Computed values

Task: estimate the HSE result for Ca on Al's site next to N on O's site in alpha-Al2O3 (space group R-3c) (charge -1, spin 1/2, about C1 symmetry, nucleus: O with 3 Al at 1.81 to 1.93 Å and 1 Ca at 2.29 Å, 2.72 Å from the atom with the most spin).
Answer: net p spin on the atom (in its PAW sphere) 0.009 electrons

Q: What does PBEsol on r²SCAN geometries give for the recoil ejection of N from the surface of (0001) surface of β-Si₃N₄ bearing 6.0 Si-H and 6.0 NH per nm² (N recoil perpendicular to and away from the surface, site 1.01 Å below the outermost atom, 3 N–Si surface bonds, cell area 1.50 nm², 0 K) (remark: not checked against measurements)?
A: The frozen-atom removal energy (to take neutral N far away with every atom frozen) is 11.35 eV.